Computed values

r2SCAN-L gives a neutral vacancy on the Sn sublattice in Hf$_2$SnSb$_3$ [P$\bar{4}$m2, #115] (supercell size: 24 atoms) a density of states within about 0.4 eV of the Fermi energy of 0.367 states/eV per atom.
GGA-PBEsol predicts that substitutional Se on the Te site (site 2 of 2) in RhPd$_3$Te$_6$ [R3, #146] (1 in every 18 substituted) has a density of states within about 0.4 eV of the Fermi energy of 0.550 states/eV per atom.
r2SCAN+SOC predicts that substitutional Sn on the Mg site in MgYAl$_4$ [P$\bar{3}$m1, #164] (1 in every 6 substituted) has a density of states within about 0.4 eV of the Fermi energy of 0.424 states/eV per atom.
GGA-PBEsol predicts that substitutional Rh on the Ge site in A15 triniobium germanide (with 25% rhodium) has a density of states within about 0.4 eV of the Fermi energy of 0.963 states/eV per atom.
BEEF-vdW predicts that HfTi$_3$Ni$_3$Si$_5$ [Pm, #6] has a density of states within about 0.4 eV of the Fermi energy of 0.679 states/eV per atom.
LDA (VWN) gives substitutional Au on the Mo site in molybdenum monophosphide [P3m1, #156] (1 in every 18 substituted) a density of states within about 0.4 eV of the Fermi energy of 0.398 states/eV per atom.
SCAN+rVV10 predicts that substitutional La on the Sr site (site 1 of 2) in Sr$_2$CuO$_2$ClBr [I4mm, #107] (1 in every 10 substituted) has a density of states within about 0.4 eV of the Fermi energy of 0.102 states/eV per atom.
r²SCAN predicts that a neutral vacancy on the W sublattice (site 3 of 3) in VWN$_2$ [P3m1, #156] (supercell size: 48 atoms) has a density of states within about 0.4 eV of the Fermi energy of 0.352 states/eV per atom.
r2SCAN+SOC predicts that Pd substituting for Zr in Zr3O [P6322] (1 in 18) has a density of states within about 0.4 eV of the Fermi energy of 0.630 states/eV per atom.
HSE predicts that Ge substituting for Al (site 2 of 3) in SrGa2Al6 [P4/mmm] (1 in 24) has a density of states within about 0.4 eV of the Fermi energy of 0.373 states/eV per atom.
r²SCAN predicts that a neutral vacancy on the Rh sublattice (site 2 of 3) in Sr$_2$Rh$_4$BiSb$_3$ [C222, #21] (supercell size: 30 atoms) has a density of states within about 0.4 eV of the Fermi energy of 0.625 states/eV per atom.
LDA gives platinum ditelluride [P$\bar{3}$m1, #164] a density of states within about 0.4 eV of the Fermi energy of 0.404 states/eV per atom.
GGA-PBEsol gives a neutral Au vacancy (next to 12 Au) in PtAu7 [Fm-3m] (32-atom cell) a density of states within about 0.4 eV of the Fermi energy of 0.319 states/eV per atom.
LDA predicts that aluminium diboride [P6/mmm, #191] has a density of states within about 0.4 eV of the Fermi energy of 0.123 states/eV per atom.
OFR2 gives Zn substituting for Au (site 2 of 2) in Sc5ZrAu4 [P4/mmm] (1 in 16) a density of states within about 0.4 eV of the Fermi energy of 0.886 states/eV per atom.
GGA-PBEsol predicts that TaNbCo2P2 [Pmn21] has a density of states within about 0.4 eV of the Fermi energy of 0.689 states/eV per atom and an energy relative to the composition-weighted average of TaCoP and NbCoP in their Pnma forms of -1.598 meV per atom.